compound & case & method & unpaired electrons (charge +1) & unpaired electrons (charge 0) & unpaired electrons (charge -1) \\
\hline
kyanite (Al₂SiO₅) & point defect Ti_Al, Wyck. 2i, x/a = 0.45, y/b = 0.7, z/c = 0.7 & r²SCAN with HSE06 band edges & 0.00 & 1 & 2 \\